Calculated properties

Rb6Si10O23 [Amm2]
functional: r²SCAN
n(Rb 4p) per atom summed over filled states: 6.0
occupied Rb 4p band centre relative to the VBM: -8.73 eV
n(Si 3p) per atom summed over filled states: 0.9
occupied Si 3p band centre relative to the VBM: -4.94 eV
n(O 2p) per atom summed over filled states: 5.2
occupied O 2p band centre relative to the VBM: -2.94 eV

SrRuSbO6 [P312]
functional: r²SCAN
average volume per atom: 14.2 A^3/atom

LaY2Cu4Ge4 [Immm]
functional: r²SCAN
⟨ε2^inter⟩ (800–2500 nm): 18

Ti3Rh2Cu [P4/mmm]
functional: r²SCAN
colour parameter L*: 71
CIELAB red-green coordinate a*: 9
yellowness (b*): 0.00
CIELAB chroma C*: 9

La2ScMg3 [P4/mmm]
functional: r²SCAN
n(La 5d) per atom summed over filled states: 2.8
centre of gravity of the occupied La 5d states with respect to the Fermi energy: -1.08 eV
n(La 4f) per atom summed over filled states: 0.1
centre of gravity of the occupied La 4f states with respect to the Fermi energy: -0.63 eV
n(Sc 3d) per atom summed over filled states: 2.0
centre of gravity of the occupied Sc 3d states with respect to the Fermi energy: -0.88 eV

C13H16N4O7 [P-1]
functional: r²SCAN+rVV10
convex hull distance ΔE_hull: 194 meV per atom
E_coh: 4.85 eV/atom
mass density: 1.59 g cm⁻³

RbBiSnBr6 [P312]
functional: r²SCAN shifted to the HSE06 gap + spin-orbit coupling
refractive index for 589 nm light polarised normal to the c axis: 2.25
refractive index at 589 nm for light polarized along c: 2.20

Mg5Ni6In [Cmmm]
functional: r²SCAN
net magnetization: 0.15 Bohr magnetons per atom

MgTiPdZn [F-43m]
functional: r²SCAN
distance between the nearest magnesium and palladium atoms: 2.73 Å
distance between the nearest magnesium and zinc atoms: 2.73 Å
distance between the nearest titanium and palladium atoms: 2.73 Å

FeNi5Cu2 [I4/mmm]
functional: r²SCAN
unscreened intraband plasma energy: 6.04 eV
lowest plasmon frequency: 11.20 eV
quasi-static Q_LSPR (−ε1/ε2) at 633 nm: 0.61
solar absorptance αs (opaque): 30 %
T_vis of a 10 nm film: 20 %
spectral width of the indefinite-permittivity range: 0.00 eV

FrCr(SeO4)2 [R-3]
functional: r²SCAN+U
EFG tensor eigenvalue Vzz for Se: -6.34 ×10²¹ V/m²
selenium electric field gradient (EFG) asymmetry parameter: 0.00

Y2PdIn8 [P4/mmm]
functional: r²SCAN
Y 4d partial density of states at the Fermi level per eV per Y atom: 0.49
Pd 4d partial density of states at the Fermi level per eV per Pd atom: 0.19
In 5s partial density of states at the Fermi level per eV per In atom: 0.10
In 5p partial density of states at the Fermi level per eV per In atom: 0.25

Cs2(H3PO4)(SeO4) [P21/c]
functional: r²SCAN
second-order elastic constant C11: 27.0 GPa
second-order elastic constant C12: 8.5 GPa
second-order elastic constant C13: 20.2 GPa
second-order elastic constant C22: 45.3 GPa
second-order elastic constant C23: 13.7 GPa
second-order elastic constant C33: 29.0 GPa

Ta3Mo [P4/nmm]
functional: r²SCAN
R at λ = 450 nm: 51 %
R at λ = 550 nm: 52 %
R at λ = 633 nm: 51 %
R at λ = 650 nm: 51 %

CePdH4 [Cmcm]
functional: r²SCAN
calculated band gap Eg: 0.00 eV

Cs2Au2TiTe4 [C222]
functional: r²SCAN+rVV10
n(Te 5s) per atom summed over filled states: 1.8
occupied Te 5s band centre relative to the VBM: -11.21 eV
n(Te 5p) per atom summed over filled states: 4.7
occupied Te 5p band centre relative to the VBM: -2.50 eV

CaAuAl4 [Cmcm]
functional: r²SCAN
Drude plasma energy ħΩ_p: 4.65 eV
rms Fermi velocity ⟨v_F²⟩^(1/2): 7.77 ×10⁵ m/s
ρ·λ: 19.2 ×10⁻¹⁶ Ω m²
ωp,min: 3.13 eV
largest intraband plasma frequency: 5.64 eV
resistivity–mean free path product along the best axis: 14.3 ×10⁻¹⁶ Ω m²

Y2Nb3Ge4 [P21/c]
functional: r²SCAN
Drude plasma energy ħΩ_p: 2.40 eV
rms Fermi velocity ⟨v_F²⟩^(1/2): 2.99 ×10⁵ m/s
ρ·λ: 26.8 ×10⁻¹⁶ Ω m²
ωp,min: 2.23 eV
largest intraband plasma frequency: 2.61 eV
resistivity–mean free path product along the best axis: 22.5 ×10⁻¹⁶ Ω m²

KBa2Al2F11 [I4/mmm]
functional: r²SCAN
electron effective mass mn* (density of states): 0.60 m_0
effective density of states for electrons at T = 300 K: 1.2e+19 cm⁻³
energy separation between the two lowest conduction bands: 0.62 eV
hole effective mass mh*: 13 m_0
effective hole mass for density of states calculations: 14 m_0
valence band effective density of states Nv at 300 K: 1.3e+21 cm⁻³

HfRh2Ag [P4/mmm]
functional: r²SCAN
EFG tensor eigenvalue Vzz for Ag: -4.82 ×10²¹ V/m²
silver electric field gradient (EFG) asymmetry parameter: 0.00

SrCu2Si [R-3m]
functional: r²SCAN
Drude plasma energy ħΩ_p: 5.10 eV
rms Fermi velocity ⟨v_F²⟩^(1/2): 8.18 ×10⁵ m/s
ρ·λ: 16.2 ×10⁻¹⁶ Ω m²
ωp,min: 3.33 eV
largest intraband plasma frequency: 5.78 eV
resistivity–mean free path product along the best axis: 13.2 ×10⁻¹⁶ Ω m²

Nb3Rh2Ir [P4/mmm]
functional: r²SCAN
bulk resistivity times mean free path along the axis where the product is largest: 7.37 ×10⁻¹⁶ Ω m²

Y2Ir12Si7 [P-3]
functional: r²SCAN
average volume of yttrium atoms by Bader partitioning: 13.7 Å³
average volume of iridium atoms by Bader partitioning: 19.1 Å³
average volume of silicon atoms by Bader partitioning: 8.3 Å³

ScHfRuZn [P4mm]
functional: r²SCAN
optical absorption per unit volume of a small spherical particle in water between 400 and 700 nm: 14 μm²/μm³
optical absorption per unit volume of a small spherical particle in water between 700 and 1350 nm: 4.7 μm²/μm³

C10H28N32O8 [P-1]
functional: HSE
calculated minimum direct band gap: 3.46 eV
calculated fundamental gap including spin–orbit effects: 3.45 eV

Mn3CoRh2As3 [Amm2]
functional: r²SCAN
n(Mn 3d) per atom summed over filled states: 5.5
centre of gravity of the occupied Mn 3d states with respect to the Fermi energy: -3.35 eV
n(Co 3d) per atom summed over filled states: 8.0
centre of gravity of the occupied Co 3d states with respect to the Fermi energy: -2.05 eV
n(Rh 4d) per atom summed over filled states: 8.4
centre of gravity of the occupied Rh 4d states with respect to the Fermi energy: -3.08 eV

AgRuO3 [R-3c]
functional: r²SCAN
remark: elastically unstable
second-order elastic constant C11: 200 GPa
second-order elastic constant C12: 111 GPa
second-order elastic constant C13: 77.0 GPa
second-order elastic constant C33: 123 GPa
second-order elastic constant C44: -1.2 GPa
second-order elastic constant C14: -5.4 GPa

stannite Cu2HgGeTe4 [I-42m]
functional: r²SCAN+rVV10
imaginary part of the interband dielectric function at 0.5 eV: 4.8
imaginary part of the interband dielectric function at 0.75 eV: 6.0
imaginary part of the interband dielectric function at 1 eV: 9.0
imaginary part of the interband dielectric function at 1.25 eV: 15
imaginary part of the interband dielectric function at 1.5 eV: 10
imaginary part of the interband dielectric function at 2 eV: 8.8

BaSr4Zn5 [P4/mmm]
functional: r²SCAN
Re(ε) at 633 nm: -7.2
Im(ε) at 633 nm: 12

Ca5YMg6 [Immm]
functional: r²SCAN
Re(ε) at 633 nm: -5.9
Im(ε) at 633 nm: 10

Li2InGaSe4 [I-4]
functional: r²SCAN+rVV10
convex hull distance ΔE_hull: 1 meV per atom
E_coh: 3.50 eV/atom
mass density: 4.38 g cm⁻³

Na2NpS3 [C2/m]
functional: r²SCAN
energy offset ΔE to the next same-spin valence band: 0.00 eV